First-principles data

In on Ge's site next to S on Ge's site in diamond-cubic Ge (Fd-3m) (at the measured lattice, charge 0, spin 1/2, about C3v symmetry, nucleus: Ge with 4 Ge at 2.45 Å, 7.93 Å from the atom with the most spin, mean of 6 alike) was studied in PBEsol on HSE06 geometries (remark: the cell is far too small for this state; sensitive to the k-mesh; the isotropic part lacks core polarization), where its a<sub>iso</sub>(⁷³Ge) equals -13.1 MHz and its uniaxial part (A∥ − A<sub>iso</sub>)/2 of the Ge-73 hyperfine tensor equals -0.22 MHz.